Calculated properties

crystal & space group & functional & largest atomic moment [μB] & magnetisation [T] & size of the spin polarisation at Fermi level [%] & lead of parallel spins over the best other order [meV per magnetic atom] \\
\hline
orthorhombic FeNiPt & Pnma & DFT-r2SCAN & 3.22 & 1.26 & 60 & 68 \\